Simulation summary

compound, system, functional, remark, "ionisation energy of occupied level 26, counted from the highest, degenerate levels grouped [eV]", "ionisation energy of occupied level 27, counted from the highest, degenerate levels grouped [eV]"
gaseous Ga(hfac), name: (hexafluoroacetylacetonato)gallium, G0W0@ωB97X-D3(BJ)//ωB97X-D3(BJ), not checked against measurements, 38.4, 41.2
gaseous SiF3(dmae), name: (2-dimethylaminoethoxy)trifluorosilane, G0W0@ωB97X-D3(BJ)//ωB97X-D3(BJ), not checked against measurements, 35.9, 36.9